rev-vdW-DF2 run on O adatom on the Ir(111) surface with an initial CN areal density of 6.8 nm⁻², in-plane cell area 1.03 nm² (remark: the layer rearranges into a higher form than its reference, and a lower one may exist; the search may have missed a lower arrangement of the layer) finished: shortest O–Ir bond length between adsorbate and surface = 2.03 Å